r2SCAN+rVV10 run on SrI₂ in Pnma finished: lowest optical vibration = 32 cm⁻¹, top vibration frequency = 154 cm⁻¹
r2SCAN meta-GGA run on pyrite-type SnO2 in Pa-3 finished: lowest optical vibration = 110 cm⁻¹, width of negative permittivity between 30 and 330 cm⁻¹ = 77 cm⁻¹
r2SCAN+rVV10 run on Ruddlesden-Popper Ba₂ZrO₄ in I4/mmm finished: lowest optical vibration = 86 cm⁻¹, highest vibration at Γ, with the longitudinal shift = 658 cm⁻¹, total width of the hyperbolic ranges = 322 cm⁻¹
r2SCAN+rVV10 run on Ra₂LaI₄Br₃ in P2₁ finished: lowest optical vibration = 22 cm⁻¹, top vibration frequency = 163 cm⁻¹
r2SCAN+rVV10 run on Tl₂HgGeSe₄ in I4̄2m finished: lowest optical vibration = 27 cm⁻¹, highest vibration at Γ, with the longitudinal shift = 281 cm⁻¹
r2SCAN+rVV10 run on Zr(SCN)₂S in C2/m finished: lowest optical vibration = 40 cm⁻¹, highest vibration at Γ, with the longitudinal shift = 2192 cm⁻¹, total width of the hyperbolic ranges = 367 cm⁻¹, lowest polar vibration = 51 cm⁻¹
r2SCAN+rVV10 run on PdPtP₄ in P2₁/c finished: lowest optical vibration = 61 cm⁻¹, highest vibration at Γ, with the longitudinal shift = 516 cm⁻¹
r2SCAN+rVV10 run on Pb₃TeSe₂ in P3̄m1 finished: lowest optical vibration = 38 cm⁻¹, highest vibration at Γ, with the longitudinal shift = 146 cm⁻¹
r2SCAN+rVV10 run on NaAlSeS in Cc finished: lowest optical vibration = 72 cm⁻¹, highest vibration at Γ, with the longitudinal shift = 499 cm⁻¹, frequency of Na in step with its own copies = 158 cm⁻¹
r2SCAN+rVV10 run on PbBr₂ in P6̄2m finished: lowest optical vibration = -35 cm⁻¹, top vibration frequency = 159 cm⁻¹
r2SCAN+rVV10 run on YB₃O₆ in Ibam finished: lowest optical vibration = 45 cm⁻¹, highest vibration at Γ, with the longitudinal shift = 1555 cm⁻¹, total width of the hyperbolic ranges = 754 cm⁻¹, lowest polar vibration = 163 cm⁻¹
r2SCAN+rVV10 run on NaAlSiSe₄ in I222 finished: lowest optical vibration = 40 cm⁻¹, highest vibration at Γ, with the longitudinal shift = 469 cm⁻¹, frequency of Na in step with its own copies = 100 cm⁻¹
r2SCAN+rVV10 run on LiYSe₂ in R3̄m finished: lowest optical vibration = 131 cm⁻¹, highest vibration at Γ, with the longitudinal shift = 320 cm⁻¹, frequency of Li in step with its own copies = 212 cm⁻¹
r2SCAN+rVV10 run on TeO₂ in P2₁/c finished: lowest optical vibration = 62 cm⁻¹, highest vibration at Γ, with the longitudinal shift = 778 cm⁻¹, total width of the hyperbolic ranges = 469 cm⁻¹
r2SCAN+rVV10 run on Sr2(S2O7)(SO4) in P1 finished: lowest optical vibration = 58 cm⁻¹, highest vibration at Γ, with the longitudinal shift = 1330 cm⁻¹, total width of the hyperbolic ranges = 432 cm⁻¹, lowest polar vibration = 86 cm⁻¹
r2SCAN+rVV10 run on TlPt2Se3 in P-3m1 finished: lowest optical vibration = 54 cm⁻¹, highest vibration at Γ, with the longitudinal shift = 227 cm⁻¹, frequency of Tl in step with its own copies = 63 cm⁻¹
r2SCAN+rVV10 run on K₆PdTe₂ in P6̄ finished: lowest optical vibration = 20 cm⁻¹, highest vibration at Γ, with the longitudinal shift = 148 cm⁻¹
r2SCAN+rVV10 run on PbGeTe₂ in R3m finished: lowest optical vibration = 38 cm⁻¹, highest vibration at Γ, with the longitudinal shift = 154 cm⁻¹
r2SCAN+D4 run on Li₄SeBr₂ in R3m finished: lowest optical vibration = 30 cm⁻¹, highest vibration at Γ, with the longitudinal shift = 419 cm⁻¹, total width of the hyperbolic ranges = 126 cm⁻¹, lowest polar vibration = 30 cm⁻¹
r2SCAN meta-GGA run on RbTlF₂ in Pmmn finished: lowest optical vibration = 22 cm⁻¹, lowest polar vibration = 33 cm⁻¹, width of negative permittivity between 30 and 330 cm⁻¹ = 88 cm⁻¹
r2SCAN+rVV10 run on K₃BC₂N₂ in I4/mmm finished: lowest optical vibration = -76 cm⁻¹, highest vibration at Γ, with the longitudinal shift = 1986 cm⁻¹
r2SCAN+rVV10 run on Ba2HgO3 in P-6m2 finished: lowest optical vibration = -16 cm⁻¹, highest vibration at Γ, with the longitudinal shift = 724 cm⁻¹
r2SCAN+D4 run on HgNbO₃ in P3̄1m finished: lowest optical vibration = -93 cm⁻¹, highest vibration at Γ, with the longitudinal shift = 734 cm⁻¹
r2SCAN+rVV10 run on Be(N₃)Cl in P2/c finished: lowest optical vibration = 53 cm⁻¹, highest vibration at Γ, with the longitudinal shift = 2447 cm⁻¹, total width of the hyperbolic ranges = 423 cm⁻¹, lowest polar vibration = 228 cm⁻¹